DFT results

Task: estimate the GGA-PBEsol result for the V_Ba (q = 0) defect (4-fold site) in Ba4MgIn intermetallic (#123) (24-atom cell, μi = μi(pure element)).
Answer: formation energy 1.42 eV

Q: What does MACE-MPA-0 (machine-learned potential) give for the V_Ti (q = 0) defect in barium titanium tantalum oxide Ba2TiTaO6 (#225) (40-atom cell, μi = μi(pure element))?
A: The formation energy is 4.24 eV.

Task: estimate the MACE-MPA-0 (machine-learned potential) result for the Al_Ni (q = 0) defect in Ir2CoNiAl4 intermetallic (#123) (32-atom cell, μi = μi(pure element)).
Answer: formation energy 1.45 eV

Q: What does rMS-RPBEl give for the Cu_i (q = 0) defect in Ge6SSe4Te (#1) (24-atom cell, μi = μi(pure element)) (remark: doubtful: it includes the strain energy of another functional's geometry)?
A: The formation energy is 1.46 eV.

Q: What does LDA give for a neutral Pb-on-S antisite in PbCd3SSe3 (Pmm2) (32-atom cell, from the pure elements) (remark: doubtful: it includes the strain energy of another functional's geometry)?
A: The formation energy is 2.56 eV.

Q: What does r²SCAN give for the V_Rb (q = 0) defect in rubidium scandium indium chloride RbScIn2Cl6 (#146) (40-atom cell, μi = μi(pure element)) (remark: doubtful: it includes the strain energy of another functional's geometry)?
A: The formation energy is 3.25 eV.

Task: estimate the MACE-MPA-0 (machine-learned potential) result for the Ga_Al (q = 0) defect in indium gallium aluminum phosphide InGa2AlP4 (#25) (32-atom cell, μi = μi(pure element)).
Answer: formation energy 0.43 eV

Q: What does LDA give for the V_O (q = 0) defect (next to 1 Nb and 1 Ti) in barium niobium titanium oxide Ba3NbTi2O9 (#164) (30-atom cell, μi = μi(pure element)) (remark: doubtful: it includes the strain energy of another functional's geometry)?
A: The formation energy is 6.86 eV.

Task: estimate the r2SCAN+D3(BJ)-ATM result for the V_Sb (q = 0) defect (site 1 of 3) in indium gallium aluminum antimonide In2GaAl3Sb6 (#115) (24-atom cell, μi = μi(pure element)) (remark: doubtful: it includes the strain energy of another functional's geometry).
Answer: formation energy 3.08 eV

Q: What does optB88-vdW give for the V_Al (q = 0) defect (site 2 of 2) in PdAl3 intermetallic (#62) (Pd-rich limit, 32-atom supercell) (remark: doubtful: it includes the strain energy of another functional's geometry)?
A: The formation energy is 0.40 eV.

Q: What does GGA-PBEsol give for the Li_i (q = 0) defect in NaYO2 (sodium yttrium oxide) (#15) (32-atom cell, μi = μi(pure element))?
A: The formation energy is 2.42 eV.

Task: estimate the SOGGA11 result for the V_Te (q = 0) defect (site 1 of 2) in Bi3SbTe4Y8 (#166) (32-atom cell, μi = μi(pure element)) (remark: doubtful: it includes the strain energy of another functional's geometry).
Answer: formation energy 3.85 eV

Q: What does r2SCAN+rVV10+SOC give for the Te_In (q = 0) defect in gold indium telluride AuInTe2 (#60) (32-atom cell, μi = μi(pure element)) (remark: doubtful: it includes the strain energy of another functional's geometry)?
A: The formation energy is 2.15 eV.

Task: estimate the r2SCAN+D3(BJ) result for the V_Sb (q = 0) defect in barium strontium antimonide Ba3Sr2Sb3 (#193) (32-atom cell, μi = μi(pure element)).
Answer: formation energy 3.84 eV

Q: What does r²SCAN give for a neutral Y vacancy in LaY2Fe9 (R-3m) (36-atom cell, from the pure elements) (remark: doubtful: it includes the strain energy of another functional's geometry)?
A: The formation energy is 2.25 eV.

Task: estimate the r²SCAN result for the Sb_i (q = 0) defect in cesium potassium antimonide CsKSb3 (#69) (30-atom cell, μi = μi(pure element)).
Answer: formation energy 0.86 eV